Simulation summary

[QSGW with the vertex] orthorhombic CaBi4O9 (Cmc2_1, no. 36): fundamental gap from vertex-corrected quasiparticle self-consistent GW = 1.60 eV, smallest direct gap in vertex-corrected quasiparticle self-consistent GW = 1.69 eV